Simulation summary

Crystal; Symmetry; Method; mh* (harmonic average over directions) [m0]; Hill shear modulus [GPa]; Young's modulus (Voigt–Reuss–Hill average) [GPa]; Elastic tensor component C11 [GPa]; Elastic tensor component C12 [GPa]
AgHg2ScSe4; I-42m; GGA-PBEsol; 1.433; 9.96; 28.13; 61.17; 49.36